- cubic BaF2 (space group Fm-3m), started as C2/m: SCAN0 (remark: doubtful: it includes the strain energy of another functional's geometry) relative energy (fluorite-type polymorph taken as zero) -0.06 meV per atom
- CaF2 (space group Pnma): r2SCAN+D3(BJ) (remark: doubtful: it includes the strain energy of another functional's geometry) relative energy (fluorite-type polymorph taken as zero) 28.88 meV per atom